Calculations on solid Pd(C11H21N2)(allyl) (C11H21N2 has SMILES CC(=CC(C)=NC(C)C)[N-]C(C)C) (molecular crystal, sp. gr. P21/c, Z(primitive) = 4) with rev-vdW-DF2 yield an average Pd–N bond length of 2.090 Å, an average Pd–C bond length of 2.165 Å, a closest approach of carbon and hydrogen atoms in different molecules of 2.69 Å, a shortest H···H contact between neighboring molecules of 2.16 Å, a closest approach of nitrogen and hydrogen atoms in different molecules of 2.73 Å and a closest approach of palladium and carbon atoms in different molecules of 3.80 Å.